Calculated properties

hexagonal CuMgMo2N2 (space group P63/mmc) by r²SCAN → enthalpy of formation -0.47 eV per atom
tetragonal CrRhPt2 (space group P4/mmm) by r²SCAN → enthalpy of formation -0.29 eV per atom
monoclinic Cu4Ti3S6 (space group P21/m) by r²SCAN → enthalpy of formation -0.90 eV per atom
cubic Nb3Ni (space group Pm-3n) by r²SCAN → enthalpy of formation -0.07 eV per atom
orthorhombic Co3AsP (space group Pmm2) by r2SCAN+rVV10 → enthalpy of formation -0.22 eV per atom
hexagonal SnIrS4 (space group P63/mmc) by r2SCAN+rVV10 → enthalpy of formation -0.26 eV per atom
rhombohedral PbTiO3 (space group R-3) by r2SCAN+rVV10 → enthalpy of formation -2.37 eV per atom; vs lab value: PbTiO3 (tetragonal, P4mm): formation enthalpy -1145.2 kJ/mol (298 K)
Pr2Cd3Sb4 (space group P63mc) by r2SCAN+rVV10 → enthalpy of formation -0.66 eV per atom